Computed values

| Crystal | Symmetry | System | Theory | Remark | Formation energy E$_f$ [eV] |
|---|---|---|---|---|---|
| Ba$_2$Mg$_4$Sn$_3$Bi | P$\bar{4}$m2, tetragonal | neutral Bi-on-Ba antisite defect (BiBa), relative to the pure elements, supercell of 30 atoms | DFT (r2SCAN) | - | 3.32 |
| AuAg$_4$Al | Cmmm, orthorhombic | neutral Ag-site vacancy (VAg) (site 1 of 2), relative to the pure elements, supercell of 36 atoms | hybrid DFT (HSE06) | doubtful: it includes the strain energy of another functional's geometry | 0.67 |
| In$_5$Al$_2$As$_6$Sb | Cm, monoclinic | neutral As-on-Al antisite defect (AsAl) (next to 4 As), relative to the pure elements, supercell of 28 atoms | DFT-PBEsol | doubtful: it relaxed to a cell whose proportions differ from the given one's by over 8% | 1.99 |
| Mg$_2$Zn$_2$Se$_3$Te | Cm, monoclinic | neutral Te-site vacancy (VTe), relative to the pure elements, supercell of 32 atoms | DFT-PBEsol | - | 2.99 |
| YPtPdIn | P$\bar{3}$m1, trigonal | neutral Pt-site vacancy (VPt), relative to the pure elements, supercell of 32 atoms | revTPSS | doubtful: it includes the strain energy of another functional's geometry | 1.90 |
| ruthenium metal | - | neutral native Ru interstitial (Ru$_{i}$), relative to the pure elements, supercell of 36 atoms | DFT (r2SCAN) | - | 10.07 |
| Sr$_2$Au$_2$PAs | P$\bar{6}$m2, hexagonal | neutral Au-site vacancy (VAu) (next to 3 As), relative to the pure elements, supercell of 24 atoms | DFT (r2SCAN) | - | 0.67 |
| V$_6$MnIn | Pm$\bar{3}$, cubic | neutral vanadium-on-In antisite defect, relative to the pure elements, supercell of 32 atoms | DFT (r2SCAN) | - | -0.83 |
| calcium manganese nickel phosphide CaMnNiP2 | I-4m2, No. 119 | point defect V_{P} (q = 0), 25-atom supercell, elemental reference states | DFT-PBEsol | - | 3.31 |
| Ga$_3$Al$_4$P$_2$As$_5$ | R3m, rhombohedral | neutral Al-on-Ga antisite defect (AlGa) (site 1 of 3), relative to the pure elements, supercell of 56 atoms | DFT-PBEsol | - | -0.26 |
| Li2CaThTe4 | P2/m | neutral Li vacancy (site 2 of 2), 32-atom cell, from the pure elements | r2SCAN+SOC | doubtful: it includes the strain energy of another functional's geometry | 2.74 |
| Ca$_2$Pd$_3$Zn | R$\bar{3}$m, rhombohedral | neutral Zn-site vacancy (VZn), relative to the pure elements, supercell of 24 atoms | optB88-vdW | doubtful: it includes the strain energy of another functional's geometry | 1.70 |